First-principles data

| crystal | space group | method | remark | B/G ratio | longitudinal acoustic velocity [km s⁻¹] | transverse elastic wave velocity vt [km s⁻¹] | mean sound speed [km s⁻¹] | Debye temperature [K] | minimum lattice contribution to the thermal conductivity [W m⁻¹ K⁻¹] |
|---|---|---|---|---|---|---|---|---|---|
| ScTaNi2Pt4 | Pmm2 | DFT-r2SCAN | metallic, and in good metals electrons carry most of the heat | 2.67 | 4.55 | 2.27 | 2.55 | 310 | 0.84 |
| Ag5(PO4)Te | P4/nmm | DFT-r2SCAN | - | 3.46 | 3.63 | 1.66 | 1.87 | 219 | 0.60 |
| Zr4Co2N | Fd-3m | DFT-r2SCAN | metallic, and in good metals electrons carry most of the heat | 1.90 | 5.96 | 3.31 | 3.69 | 435 | 1.1 |
| Pd6PtGa2 | Fmmm | DFT-r2SCAN | metallic, and in good metals electrons carry most of the heat | 4.45 | 4.36 | 1.81 | 2.05 | 248 | 0.74 |
| InVF6 | P-31c | r²SCAN+U | - | 1.33 | 4.26 | 2.61 | 2.88 | 364 | 0.95 |
| Mg2HfTiN4 | P2/m | DFT-r2SCAN | - | 1.32 | 7.95 | 4.88 | 5.39 | 733 | 2.1 |
| HfCoNiSn | F-43m | DFT-r2SCAN | metallic, and in good metals electrons carry most of the heat | 2.19 | 4.76 | 2.54 | 2.83 | 341 | 0.89 |
| Ti8Ni3Ru | P4/mmm | DFT-r2SCAN | metallic, and in good metals electrons carry most of the heat | 2.19 | 6.36 | 3.39 | 3.79 | 461 | 1.2 |
| Ti3Ni2Ir2 | C2/m | DFT-r2SCAN | metallic, and in good metals electrons carry most of the heat | 2.99 | 5.23 | 2.51 | 2.83 | 351 | 0.99 |
| Zn2SnSiP4 | I-4 | DFT-r2SCAN | - | 1.65 | 6.09 | 3.53 | 3.91 | 424 | 0.97 |
| Ni2FeSe4 | C2/m | DFT-r2SCAN | metallic, and in good metals electrons carry most of the heat | 1.98 | 4.21 | 2.31 | 2.58 | 294 | 0.72 |
| CaMn2(P2O7)2 | P1 | r²SCAN+U | - | 1.71 | 5.51 | 3.16 | 3.51 | 445 | 1.2 |
| Sc6AuAl5 | Cmmm | DFT-r2SCAN | metallic, and in good metals electrons carry most of the heat | 2.60 | 5.49 | 2.77 | 3.11 | 344 | 0.85 |
| In2SnSe | I-42d | r²SCAN+rVV10 | - | 2.53 | 3.46 | 1.76 | 1.97 | 184 | 0.38 |
| SrPtZn2 | Pnma | DFT-r2SCAN | metallic, and in good metals electrons carry most of the heat | 2.94 | 3.69 | 1.79 | 2.01 | 219 | 0.54 |
| Ta2VC3 | C2/m | DFT-r2SCAN | metallic, and in good metals electrons carry most of the heat | 1.35 | 7.06 | 4.31 | 4.76 | 647 | 1.8 |
| Ca3LaMn4O12 | Pm | r²SCAN+U | metallic, and in good metals electrons carry most of the heat | 2.04 | 7.67 | 4.18 | 4.66 | 627 | 1.8 |
| GeSbTe3 | R-3 | r²SCAN+rVV10 | - | 1.74 | 2.76 | 1.58 | 1.75 | 163 | 0.32 |
| BaPt2Cd4 | P4_2/mnm | DFT-r2SCAN | metallic, and in good metals electrons carry most of the heat | 3.00 | 3.31 | 1.59 | 1.79 | 188 | 0.45 |
| SbH3SO4F6 | P-1 | r²SCAN+rVV10 | - | 1.69 | 2.91 | 1.67 | 1.86 | 245 | 0.68 |
| CaMgAu4Zn2 | R-3m | DFT-r2SCAN | metallic, and in good metals electrons carry most of the heat | 3.25 | 3.05 | 1.42 | 1.60 | 180 | 0.47 |
| FeIr | Pm-3m | DFT-r2SCAN | metallic, and in good metals electrons carry most of the heat | 2.54 | 5.03 | 2.56 | 2.87 | 359 | 1.0 |
| La4AsTe2Se | P2/m | r²SCAN+rVV10 | metallic, and in good metals electrons carry most of the heat | 1.88 | 4.18 | 2.33 | 2.60 | 246 | 0.50 |
| Rh2TaSn | I4/mmm | DFT-r2SCAN | metallic, and in good metals electrons carry most of the heat | 3.27 | 4.90 | 2.28 | 2.57 | 303 | 0.83 |